formula; case; theory; remark; net Pt loading per cycle at T = 200 °C [atoms/nm²]; net Si loading per cycle at T = 200 °C [atoms/nm²]; net Pt loading per cycle at T = 300 °C [atoms/nm²]; net Si loading per cycle at T = 300 °C [atoms/nm²]
thermal ALD of PtSi on Si-terminated PtSi(011) (axes b < a < c) from Pt(CH3)3Cp, then Si2Cl6, then H2; doses: 10 Pa for 2 s then 100 Pa for 10 s then 100 Pa for 10 s, with 5 s purges; a mean-field microkinetic model on optB88-vdW//rev-vdW-DF2 (worse than guessing on published processes); "this model missed its lab check; the model has no sink for the precursor's carbon, so any that stays limits growth; saturation is unsure, as dense layers rebuild the surface; no growth of PtSi, with solid C favoured; that may be false, as this functional puts deposition too far uphill"; 0.00; 0.00; 0.00; 0.00